Computed values

LaCoIn₅ (P4/mmm), neutral In-on-Co antisite (InCo), 28 atoms per supercell, pure elements as reference
functional: GGA-PBEsol
formation enthalpy: 1.01 eV

Ti₂RhSi₂ (P4/mbm), neutral vacancy on the Rh sublattice (VRh), 30 atoms per supercell, pure elements as reference
functional: LDA
remark: doubtful: it includes the strain energy of another functional's geometry
formation enthalpy: 3.77 eV

ordered In₀.₂₅Ga₀.₅Al₀.₂₅As (Pm), neutral vacancy on the As sublattice (VAs) (next to 2 Al, 1 Ga and 1 In), 32 atoms per supercell, pure elements as reference
functional: LDA
remark: doubtful: it includes the strain energy of another functional's geometry
formation enthalpy: 3.08 eV

TlGeVCl₆ (P312), neutral interstitial O atom (Oᵢ), 27 atoms per supercell, pure elements as reference
functional: GGA-PBEsol
formation enthalpy: -0.21 eV

Cd₅HgSe₄Te₂ (Cm), neutral vacancy on the Se sublattice (VSe) (site 4 of 4), 36 atoms per supercell, pure elements as reference
functional: HSE
formation enthalpy: 2.92 eV

Sr₆N₂OF₃ (C2/m), neutral vacancy on the F sublattice (VF) (site 1 of 2), 36 atoms per supercell, pure elements as reference
functional: GGA-PBEsol
formation enthalpy: 5.50 eV

Hf₆CN₅ (P2/m), neutral vacancy on the N sublattice (VN) (site 1 of 3), 24 atoms per supercell, pure elements as reference
functional: OFR2
remark: doubtful: it includes the strain energy of another functional's geometry
formation enthalpy: 3.85 eV

InAl₅N₅P (Cm), neutral P-on-N antisite (PN) (site 4 of 5), 36 atoms per supercell, pure elements as reference
functional: HSE
remark: doubtful: it includes the strain energy of another functional's geometry
formation enthalpy: 3.05 eV

Na₂LaSbTe₄ (P2/m), neutral La-on-Na antisite (LaNa) (site 1 of 2), 32 atoms per supercell, pure elements as reference
functional: r²SCAN
formation enthalpy: -0.41 eV

GeSi₃C₃Sn (P3m1), neutral interstitial H atom (Hᵢ), 48 atoms per supercell, pure elements as reference
functional: r²SCAN+SOC
remark: doubtful: it includes the strain energy of another functional's geometry
formation enthalpy: 0.57 eV

Ge5Si5C2 (P3m1), neutral Si vacancy (next to 3 C and 1 Ge), 36-atom cell, from the pure elements
functional: MS-B86bl
remark: doubtful: it includes the strain energy of another functional's geometry
formation enthalpy: 0.68 eV

YRh₂Pt (C2/m), neutral vacancy on the Pt sublattice (VPt) (site 2 of 2), 36 atoms per supercell, pure elements as reference
functional: HSE
remark: doubtful: it includes the strain energy of another functional's geometry
formation enthalpy: 2.17 eV

Ge2SbS3 (P-1), neutral Ge vacancy (3-fold site), 36-atom cell, from the pure elements
functional: LDA
remark: doubtful: it includes the strain energy of another functional's geometry
formation enthalpy: 1.17 eV

Sc2Se3 (R-3), neutral Sc interstitial, 40-atom cell, Sc-rich
functional: HSE
remark: doubtful: it includes the strain energy of another functional's geometry
formation enthalpy: -1.09 eV

Ca₂MgPt₄Al₃ (P4̄m2), neutral vacancy on the Pt sublattice (VPt) (site 3 of 3), 40 atoms per supercell, pure elements as reference
functional: LDA
remark: doubtful: it includes the strain energy of another functional's geometry
formation enthalpy: 2.71 eV

Mg₂Ni₃Si Laves phase, neutral interstitial N atom (Nᵢ), 24 atoms per supercell, pure elements as reference
functional: PET-OMat-S (machine-learned potential)
formation enthalpy: 0.89 eV